Calculated properties

When the point defect Mo(i) in Si (in its lowest form at each charge) is calculated with HSE06, the diagonal component of the isotropic elastic dipole tensor, P_11 = P_22 = P_33 (charge state 0, positive for lattice expansion) is 1.7 eV. We ran PBEsol on the point defect Sc(Ti) in NTi (remark: not checked against measurements) and found that its diagonal component of the isotropic elastic dipole tensor, P_11 = P_22 = P_33 (positive for lattice expansion) is 5.7 eV. We ran RPBE on the point defect Cd(Ag) in Ag (remark: the same calculation in PBEsol missed its lab check) and found that its diagonal component of the isotropic elastic dipole tensor, P_11 = P_22 = P_33 (positive for lattice expansion) is 1.4 eV. We ran r²SCAN on the point defect Fe(Al) in CsCl-type AlRu (remark: not checked against measurements) and found that its diagonal component of the isotropic elastic dipole tensor, P_11 = P_22 = P_33 (positive for lattice expansion) is -1.3 eV. When the point defect Sb(W) in W is calculated with r²SCAN (remark: the same calculation in PBEsol missed its lab check), the diagonal component of the isotropic elastic dipole tensor, P_11 = P_22 = P_33 (positive for lattice expansion) is 6.9 eV. When the point defect H(i) in 3C-CSi (in its lowest form at each charge) is calculated with HSE06 (remark: not checked against measurements), the diagonal component of the isotropic elastic dipole tensor, P_11 = P_22 = P_33 (charge state -1, E_F at VBM, positive for lattice expansion) is 3.6 eV. We ran RPBE on the point defect Ag(Co) in CaF2-type CoSi2 (remark: not checked against measurements) and found that its diagonal component of the isotropic elastic dipole tensor, P_11 = P_22 = P_33 (positive for lattice expansion) is 13.3 eV. When the point defect P(Ge) in zinc-blende Si0.5Ge0.5 (an ordered alloy, in its lowest form at each charge) is calculated with HSE06 (remark: not checked against measurements), the diagonal component of the isotropic elastic dipole tensor, P_11 = P_22 = P_33 (charge state +1, E_F at VBM, positive for lattice expansion) is -2.8 eV.